Tl2HfO3 [#11] / r2SCAN+rVV10 / electric field gradient (EFG) Vzz at hafnium nuclei: 23.7 ×10²¹ V/m² / Hf-site field-gradient asymmetry parameter: 0.06 / magnitude of the Hf quadrupole coupling constant: 1929 MHz / highest Hf NQR frequency: 413 MHz
Zr8Cu [#139] / r2SCAN / electric field gradient (EFG) Vzz at copper nuclei: -0.10 ×10²¹ V/m² / Cu-site field-gradient asymmetry parameter: 0.00 / magnitude of the Cu quadrupole coupling constant: 0.550 MHz / highest Cu NQR frequency: 0.275 MHz
Pd12Cu6Se [#148] / r2SCAN / electric field gradient (EFG) Vzz at copper nuclei: 0.53 ×10²¹ V/m² / Cu-site field-gradient asymmetry parameter: 0.82 / magnitude of the Cu quadrupole coupling constant: 2.79 MHz / highest Cu NQR frequency: 1.55 MHz / electric field gradient (EFG) Vzz at selenium nuclei: 4.20 ×10²¹ V/m² / Se-site field-gradient asymmetry parameter: 0.00
Cs2RuCl4F2 [#139] / r2SCAN+rVV10 / electric field gradient (EFG) Vzz at fluorine nuclei: 11.9 ×10²¹ V/m² / F-site field-gradient asymmetry parameter: 0.00
Ba2Mg15In2 [#166] / r2SCAN / electric field gradient (EFG) Vzz at barium nuclei: 0.07 ×10²¹ V/m² / Ba-site field-gradient asymmetry parameter: 0.00 / magnitude of the Ba quadrupole coupling constant: 0.388 MHz / highest Ba NQR frequency: 0.194 MHz / electric field gradient (EFG) Vzz at indium nuclei: -2.47 ×10²¹ V/m² / In-site field-gradient asymmetry parameter: 0.00
Sm3BeCrS7 [P63] / r2SCAN / electric field gradient (EFG) Vzz at beryllium nuclei: 0.096 ×10²¹ V/m² / Be-site field-gradient asymmetry parameter: 0.00 / magnitude of the Be quadrupole coupling constant: 0.123 MHz / highest Be NQR frequency: 0.062 MHz / electric field gradient (EFG) Vzz at chromium nuclei: -1.02 ×10²¹ V/m² / Cr-site field-gradient asymmetry parameter: 0.00
LaCuSb [#187] / r2SCAN / electric field gradient (EFG) Vzz at lanthanum nuclei: 2.97 ×10²¹ V/m² / La-site field-gradient asymmetry parameter: 0.00 / magnitude of the La quadrupole coupling constant: 14.8 MHz / highest La NQR frequency: 3.17 MHz / electric field gradient (EFG) Vzz at copper nuclei: 1.18 ×10²¹ V/m² / Cu-site field-gradient asymmetry parameter: 0.00
PbPaCl6 [#12] / r2SCAN+rVV10 / electric field gradient (EFG) Vzz at lead nuclei: -9.15 ×10²¹ V/m² / Pb-site field-gradient asymmetry parameter: 0.08
KLiTe [#129] / r2SCAN+rVV10 / electric field gradient (EFG) Vzz at potassium nuclei: 0.46 ×10²¹ V/m² / K-site field-gradient asymmetry parameter: 0.00 / magnitude of the K quadrupole coupling constant: 0.676 MHz / highest K NQR frequency: 0.338 MHz / electric field gradient (EFG) Vzz at lithium nuclei: 0.037 ×10²¹ V/m² / Li-site field-gradient asymmetry parameter: 0.00
NaSn2SbBr8 [#10] / r2SCAN+rVV10 / electric field gradient (EFG) Vzz at sodium nuclei: 0.50 ×10²¹ V/m² / Na-site field-gradient asymmetry parameter: 0.45 / magnitude of the Na quadrupole coupling constant: 1.25 MHz / highest Na NQR frequency: 0.647 MHz / electric field gradient (EFG) Vzz at tin nuclei: -3.31 ×10²¹ V/m² / Sn-site field-gradient asymmetry parameter: 0.64
PaHTe2 [#160] / r2SCAN+rVV10 / electric field gradient (EFG) Vzz at protactinium nuclei: 10.6 ×10²¹ V/m² / Pa-site field-gradient asymmetry parameter: 0.00 / electric field gradient (EFG) Vzz at hydrogen nuclei: -0.48 ×10²¹ V/m² / H-site field-gradient asymmetry parameter: 0.00 / magnitude of the H quadrupole coupling constant: 0.033 MHz / highest H NQR frequency: 0.025 MHz
Sc2HI3 [C2/m] / r2SCAN+rVV10 / electric field gradient (EFG) Vzz at hydrogen nuclei: 0.03 ×10²¹ V/m²